formula & symmetry & system & method & remark & result \\
\hline
initially bare α-Al2O3(0001), then modified (O replaced by 2 F: 7.3 per nm²) & - & recoil ejection of AlF from the surface, kick along the outward normal to the group AlF as a whole with ligands that it shared with its neighbours, which has 2 Al-O, 3 Al-F and 1 F-Al bonds to the surface and whose Al lies 1.30 Å below the highest atom, 1.37 nm² cell at 0 K, one trajectory after a recoil of 8.921 eV, the departing fragment being the kicked atoms with any ligands that hung on them, less any that have broken away & r2SCAN molecular dynamics & may be off, as the trajectory didn't conserve energy well & restoring force acting on the outgoing fragment, t = 119.73 fs -2.28 eV/Å; restoring force acting on the outgoing fragment, t = 210.29 fs 0.44 eV/Å \\
a-GaZnO (Ga:Zn = 1:5) & - & O atom (bonded to 1 Ga and 2 Zn; 2.98 Å from the defect) at an O vacancy holding one H (charge -1; as H on metal; the missing O was bonded to 1 Ga and 3 Zn; nearest metals Ga at 1.6 Å, Zn at 1.8 Å, Zn at 2.1 Å, Zn at 2.7 Å and Ga at 3.2 Å) & r²SCAN & not checked against measurements; a learned potential made the glass; metals trap two of the electrons, and in HSE06 such forms are almost never as stable as charge +1; without the cell's charged background, about 0.2 eV higher per unit of positive charge; with the core hole its sign may differ & initial-state contribution to the O 1s binding energy shift from the average over O atoms in the defect-free film -0.34 eV; initial-state contribution to the O 1s binding energy shift, referenced to the same atom with no defect present -0.06 eV \\
reaction HfI$_4$* + SiI$_3$* → HfI$_3$* + SiI$_4$* on Si-terminated HfSi(210) (axes b < c < a) & - & - & harmonic transition-state theory on rev-vdW-DF2 & this method missed its lab check on barriers; an adsorbate has partly split; a pose with a barely broken bond is lower; close to its periodic image, so may depend on the cell's size; the barrier may be too low, as DFT didn't follow the whole path; a much lower path may exist & 300 °C reverse rate constant per site at unit coverages, log10(k/s⁻¹) 3.9 \\
luzonite Ga3AlAs4 & P-43m & S on As's site, an ordered alloy & r2SCAN with HSE06 band edges + a hydrogenic model with r2SCAN's band mass & this method missed its lab check & (+/0) CTL above the VBM 1.66 eV; donor ionization energy (+/0) 0.01 eV \\